LAK on r2SCAN geometries predicts that a Ga atom (bonded to 4 O; 3.60 Å from the defect) at interstitial H (charge +1; as a hydroxyl; nearest metals Zn at 2.2 Å, In at 2.5 Å, In at 2.6 Å, Ga at 2.6 Å and In at 2.7 Å) in a-InGaZnO4 (remark: such values missed their lab check; a learned potential made the glass) has a ⁷¹Ga quadrupolar coupling constant C_Q of -8.5 MHz.